LaNi4Si (Cmmm), Zr substituting for La, 1 in 6 by r2SCAN => a-axis length 5.141 Å, b 8.166 Å, c-axis length 3.957 Å, average distance from the dopant site to its 18 nearest neighbors 2.993 Å, volume change per atom -2.038 %